First-principles data

Substitutional sulfur adjacent to substitutional magnesium (S_{C}–Mg_{C}) in cubic diamond (carbon) (charge -1, spin 1/2, about Cs symmetry, nucleus: C with 4 C at 1.54 to 1.55 Å, 3.07 Å from the atom with the most spin) was studied in PBEsol on HSE06 geometries (remark: this charge is never the stable one; probably depends on the cell's size), where its isotropic HFCC for ¹³C equals 35.3 MHz, its anisotropic ¹³C HFC A_aniso (A∥ = A_iso + 2A_aniso) equals 0.80 MHz and its Voronoi atomic spin population ρ equals 0.010 electrons.